Computed values

We ran transition-state theory on ωB97M-V//r²SCAN+rVV10 on the reaction O-H* + HfCp(NMe2)3 → O-Hf(C5H5)(NMe2)2* + HNMe2 (HfCp(NMe2)3 = (cyclopentadienyl)tris(dimethylamido)hafnium) on amorphous HfO₂ with 6.7 OH/nm² (1.19 nm² supercell, gas pressure 10 Pa) (remark: r2SCAN+rVV10 missed its lab check on sticking probabilities; a lower path may exist; includes a rearrangement of the surface; one patch of a glass that a learned potential made) and found that its log10 of the net rate per site in s⁻¹, ignoring competing reactions (150 °C) is 4.1, its log10 of the net rate per site in s⁻¹, ignoring competing reactions (250 °C) is 4.1, its log10 of the net rate per site in s⁻¹, ignoring competing reactions (350 °C) is 4.0 and its log10 of the net rate per site in s⁻¹, ignoring competing reactions (450 °C) is 4.0.
We ran ωB97M-V//ωB97X-D3(BJ) on Br atom loss from gas-phase WCl₃Br⁻ to give WCl₃⁻ (remark: not checked against measurements) and found that its dissociation energy at 0 K is 3.60 eV.
When an isolated neutral Pd–Ag atom pair (lowest electronic state found, unrestricted calculation) is calculated with scalar-relativistic ωB97M-V (remark: unlike r2SCAN's), the net number of unpaired spins (1 Å apart) is 3.
When the oxygen monovacancy (V_O) in ZnInGaO₄ (indium gallium zinc oxide) in R3m, #160 (ordered model, O site with 1 Zn and 3 In neighbors, q = +2, defect density 1e20 cm⁻³, without phonon-carrier scattering, isotropic average) is calculated with PBEsol (partly with r²SCAN force constants) + T-matrix and Boltzmann transport (remark: the same calculation in r2SCAN missed its lab check on dopants that give free carriers; the defect's scattering is probably a little low; the real, disordered material conducts heat much less well; a lower structure may have been missed; this charge state may not be the stable one), the lattice thermal conductivity at 300 K (free paths limited by boundaries to 20 nm) is 4.77 W/(m K), the lattice thermal conductivity at 300 K (free paths limited by boundaries to 100 nm) is 7.90 W/(m K) and the lattice thermal conductivity at 300 K (free paths limited by boundaries to 1000 nm) is 13.1 W/(m K).
When the recoil ejection of Cl from the surface of Si(111), with one H on each top Si atom, then modified (added HCl: 0.9 per nm²) (kick along the outward normal to the Cl atom, which has 1 Cl-Si bond to the surface and lies 0.15 Å below the highest atom, 1.15 nm² cell at 0 K) is calculated with RPBE on r²SCAN geometries (remark: the same calculation in r2SCAN missed its lab check on differences between elements' cohesive energies), the frozen-atom removal energy (to take neutral Cl far away with every atom frozen) is 3.90 eV.
We ran binary-encounter-Bethe (BEB) theory on Hartree-Fock orbitals with an ωB97M-V threshold on gaseous MoBr(CO) (name: bromo(carbonyl)molybdenum) (remark: not checked against measurements; Hartree-Fock's electronic state may differ from DFT's) and found that its electron-impact ionization rate coefficient (Maxwellian electrons, kT = 2 eV) is 6.1e-16 m³/s, its electron-impact ionization rate coefficient (Maxwellian electrons, kT = 3 eV) is 4.1e-15 m³/s, its electron-impact ionization rate coefficient (Maxwellian electrons, kT = 5 eV) is 2.2e-14 m³/s and its electron-impact ionization rate coefficient (Maxwellian electrons, kT = 10 eV) is 9.8e-14 m³/s.
We ran r²SCAN+rVV10 on glassy MgAl₂O₄ (remark: a learned potential made the glass) and found that its density is 3.11 g/cm³.
When the reaction O-H* + ZrCp(NMe2)3 → O-Zr(NMe2)3* + CpH (first ligand exchange) on hydroxylated monoclinic ZrO₂(-111) surface with a bridging OH density of 4.5 nm⁻² (surface supercell of 1.33 nm²) is calculated with rev-vdW-DF2//r²SCAN+rVV10 (remark: r2SCAN+rVV10 missed its lab check on barriers; a higher saddle may lie on the way; the saddle covers only a later part of the step), the activation barrier (from the start of the path) is 0.20 eV, the transition-state energy (relative to the separated reactants) is -1.79 eV, the reverse barrier (from the adsorbed products) is 0.71 eV and the overall barrier (largest rise from any state to a later one, desorption included) is 0.56 eV.
We ran r²SCAN ΔSCF on r²SCAN+rVV10 geometries on a C atom (in C9H15Pt; bonded to 3 H and Pt; one of 3 alike) of the adsorbed product of the step Pt(MeCp)Me3 → C9H15Pt* + H* (Pt(MeCp)Me3 dissociates at a C-H bond of the ring's methyl) on O-precovered Ru(0001) (0.25 ML, hcp sites, 2×2) (surface coverage 0.99 nm⁻²) (remark: its lab check passed, but had no case like this; the product may have lower forms; a charge-transfer final state, so the main line may lie higher) and found that its core-level C 1s binding energy (from the Fermi level, calibrated to one measured line) is 284.03 eV.
We ran r²SCAN+rVV10//rev-vdW-DF2 on the reaction 7/2 RhSi(s) + [RhCl(PF3)2]2(g) → 7/3 Rh2P(s) + 5/6 RhP2(s) + 1/2 SiCl4(g) + 3 SiF4(g) (remark: this method missed its lab check, putting depositions too far uphill) and found that its electronic reaction energy is -11.08 eV, its reaction free energy with each gas at 1 bar (200 °C) is -12.73 eV, its reaction free energy with each gas at 1 bar (300 °C) is -13.04 eV and its reaction free energy with each gas at 1 bar (400 °C) is -13.33 eV.
We ran ωB97M-V/SMD//B3LYP-D4 on the aqueous-phase oxidation of SiH(SiH₃)₂-GeH₃ (a model cluster for SiGe) with H₂O₂ at the Si-Ge bond (stepwise oxidative pathway, 1 M etchant, 3 added explicit waters) (remark: this method missed its lab check; ωB97M-V's barriers for Ge and SiGe are far above those from measured etch rates) and found that its gas-phase electronic part of the Gibbs energy barrier at 25 °C is 76.3 kJ/mol, its continuum solvation part of the Gibbs energy barrier at 25 °C is 8.7 kJ/mol, its zero-point part of the Gibbs energy barrier at 25 °C is -3.4 kJ/mol, its thermal enthalpy part of the Gibbs energy barrier at 25 °C is -2.2 kJ/mol and its entropic (-TΔS) part of the Gibbs energy barrier at 25 °C is 58.2 kJ/mol.
We ran harmonic transition-state theory on rev-vdW-DF2 on the elementary step AlHCl* + * → AlH* + Cl* on W(110) (remark: this method missed its lab check on barriers) and found that its log10 of the forward rate constant in s⁻¹ (200 °C) is 7.4, its log10 of the forward rate constant in s⁻¹ (300 °C) is 8.2, its log10 of the forward rate constant in s⁻¹ (400 °C) is 8.8 and its log10 of the backward rate constant in s⁻¹ (300 °C, per site at unit coverages) is 8.8.
When gaseous SiF3(NHMe)⁻ (doublet, anion of: trifluoro(methylamino)silane) is calculated with ωB97X-D3(BJ) (remark: the ion is at best metastable), the largest F-Si-N angle is 111 degrees.
We ran r²SCAN on NiSi (nickel monosilicide) in Pnma, #62 (structure type MnP, lattice parameters b < a < c, [001] tensile test under uniaxial stress conditions) and found that its strain energy (at 1% tensile strain) is 0.5 meV/atom, its strain energy (at 2.5% tensile strain) is 3.2 meV/atom, its strain energy (at 5% tensile strain) is 12.8 meV/atom, its strain energy (at 7.5% tensile strain) is 26.5 meV/atom, its strain energy (at 10% tensile strain) is 44.6 meV/atom and its strain energy (at 12.5% tensile strain) is 67.1 meV/atom.
We ran harmonic transition-state theory on optB88-vdW//rev-vdW-DF2 on the reaction Mo(N(CH3)2)4* → Mo(CH3NCH2)(N(CH3)2)3* + H* on Mo(110) precovered with 14.3 Si per nm² (1.75 nm² cell) (remark: the same calculation in rev-vdW-DF2 missed its lab check on clean surfaces' barriers; an adsorbed state may be short-lived; the surface itself rearranges) and found that its log10 of the backward rate constant in s⁻¹ (300 °C, per site at unit coverages) is -0.2.
When the reaction Mo(CO)6 → MoC6O6(NH2)* (in which the surface's Si-N bond parts, with what it took from the surface in brackets) at a full inhibitor layer of trichloro(propyl)silane (bound by Si(nPr)Cl3 + H* → SiC3H7Cl2* + HCl; 2.6 per nm²), less one molecule per cell, on amorphous Si3N4 with 4.3 NH2 and 4.3 NH per nm² (1.16 nm² cell, gas at 10 Pa) is calculated with transition-state theory on optB88-vdW//r²SCAN+rVV10 (remark: not checked against measurements; from a constrained structure, not a true saddle; its edge-sharing tetrahedra may be unusually reactive; one patch of a glass that a learned potential made; the slab has a lower form; with estimated vibrations), the log10 of the rate constant of the reaction from the adsorbed state in s⁻¹ (250 °C) is -8.1.